- CrPPd in P-62m: r²SCAN Cr atomic magnetic moment μ(Cr) 3.23 Bohr magnetons, Pd atomic magnetic moment μ(Pd) -0.10 Bohr magnetons
- La2ScCrSe6 in P21/c: r²SCAN Cr atomic magnetic moment μ(Cr) 2.88 Bohr magnetons
- Na3Mn2ZrSe6 in C2/m: r²SCAN Mn atomic magnetic moment μ(Mn) 4.22 Bohr magnetons, Zr atomic magnetic moment μ(Zr) 0.06 Bohr magnetons
- Cl5CsCuRb2 in I422: r2SCAN+U+rVV10 Cu atomic magnetic moment μ(Cu) 0.62 Bohr magnetons